According to optB88-vdW, MoTiSi$_2$C$_4$ (#156) (at 4 GPa) has an electronic DOS in a window of about ±0.2 eV centered on the Fermi energy of 0.264 states/eV per atom.